DFT results

DFT (r2SCAN) predicts that the Li-rich antiphase boundary on (1 0 0) with displacement vector 1/2[1 -1 0] in L12 Al3Li has an excess volume per area (against the perfect crystal with as many atoms) of -0.03 Å, a d_min(Li-Li) of 2.87 angstrom, a d_min(Li-Al) of 2.78 angstrom and a d_min(Al-Al) of 2.79 angstrom. DFT (r2SCAN) gives the a fault with a vector of about [0.43 -0.36 0.5], which began as the Al-rich antiphase boundary on (2 1 0) with displacement vector 1/2[1 -1 1] in CsCl-type IrAl (remark: it slid to another displacement vector as it relaxed) an excess volume per area (against the perfect crystal with as many atoms) of 0.04 Å, a d_min(Al-Al) of 2.60 angstrom, a d_min(Al-Ir) of 2.42 angstrom and a d_min(Ir-Ir) of 2.95 angstrom. DFT (r2SCAN) gives the Au-rich antiphase boundary on (1 1 1) with displacement vector 1/2[1 0 0] in fluorite AuAl2 an excess volume per area (against the perfect crystal with as many atoms) of -0.29 Å, a d_min(Al-Al) of 2.98 angstrom, a d_min(Al-Au) of 2.55 angstrom and a d_min(Au-Au) of 3.26 angstrom. DFT (r2SCAN) predicts that the asymmetric 25.9° tilt grain boundary about [111], (-9 16 -7)/(-1 1 0) in fcc Rh has an interfacial excess volume per unit area of 0.33 angstrom and a d_min(Rh-Rh) of 2.38 angstrom. DFT (r2SCAN) predicts that the asymmetric 59° (-9 3 4)/(7 -1 -16) interface in a bicrystal of C11b WSi2 (remark: a lower structure may exist) has an interfacial excess volume per unit area of 0.37 angstrom, a d_min(Si-Si) of 2.31 angstrom, a d_min(Si-W) of 2.35 angstrom and a d_min(W-W) of 2.86 angstrom. DFT (r2SCAN) gives the asymmetric 61.9° grain boundary (1 -5 5)/(-7 -1 1) (Σ17) in CsCl-type ScAl (remark: a lower structure may exist; may depend on the cell's size) an interfacial excess volume per unit area of 0.33 angstrom, a d_min(Al-Al) of 2.52 angstrom, a d_min(Al-Sc) of 2.73 angstrom and a d_min(Sc-Sc) of 2.97 angstrom. DFT (r2SCAN) predicts that the asymmetric 21.8° grain boundary (1 -5 3)/(1 -17 5) (Σ21) in L12 Al3Sc has an interfacial excess volume per unit area of 0.36 angstrom, a d_min(Al-Al) of 2.49 angstrom, a d_min(Al-Sc) of 2.70 angstrom and a d_min(Sc-Sc) of 3.11 angstrom. DFT (r2SCAN) predicts that the 111° asymmetrical (1 0 1)/(-5 -3 1) grain boundary of NiSi (MnP structure) has an interfacial excess volume per unit area of 0.03 angstrom, a d_min(Si-Si) of 2.34 angstrom, a d_min(Si-Ni) of 2.17 angstrom and a d_min(Ni-Ni) of 2.40 angstrom. DFT (r2SCAN) predicts that the asymmetric 38.8° grain boundary (-8 -11 10)/(16 -5 -2) (Σ95) in CsCl-type RuAl has an interfacial excess volume per unit area of 0.34 angstrom, a d_min(Al-Al) of 2.53 angstrom, a d_min(Al-Ru) of 2.30 angstrom and a d_min(Ru-Ru) of 2.33 angstrom. DFT (r2SCAN) gives the asymmetric 65° grain boundary (5 -2 11)/(-6 -1 9) in D022 Al3Ti (remark: without spin, though a magnetic state lies lower) an interfacial excess volume per unit area of 0.28 angstrom, a d_min(Al-Al) of 2.54 angstrom, a d_min(Al-Ti) of 2.55 angstrom and a d_min(Ti-Ti) of 2.75 angstrom. DFT (r2SCAN) gives the asymmetric 33.6° grain boundary (-2 -13 5)/(-3 -3 2) (Σ33) in fcc Au an interfacial excess volume per unit area of 0.42 angstrom and a d_min(Au-Au) of 2.68 angstrom. DFT (r2SCAN) gives the asymmetric 40.5° grain boundary (5 -14 3)/(-5 -13 6) (Σ23) in fluorite CoSi2 (remark: a lower structure may exist; may depend on the cell's size) an interfacial excess volume per unit area of 0.21 angstrom, a d_min(Si-Si) of 2.30 angstrom, a d_min(Si-Co) of 2.16 angstrom and a d_min(Co-Co) of 2.54 angstrom.